DFT results

Calculations on Zr2VCrGe2 [Immm, orthorhombic] with PBEsol yield a near-Fermi-level density of states (DOS, window half-width ≈ 0.4 eV) of 0.547 states/eV per atom, a spin polarization near EF of 5.77 %, a highest zone-center phonon frequency of the computed cell of 317.7 cm-1 and a largest local spin magnetic moment μ_spin of 0.400 μB.
With HSE06, we obtain for ZrLiSi [P-6m2, hexagonal] (remark: without LO-TO splitting) a top zone-centre optical mode of 565 cm-1.
Calculations on InGaO3 II (-1.5% axial strain in the [11-20] direction) with r2SCAN yield a computed lowest direct band-gap energy E_dir of 2.497 eV. Measurements on unstrained InGaO3 (β-Ga2O3 type, C2/m) find a band gap of 3.3 eV (approximate).
With PBEsol, we obtain for ZrVSb [I4/mmm, tetragonal] a near-Fermi-level density of states (DOS, window half-width ≈ 0.2 eV) of 0.634 states/eV per atom.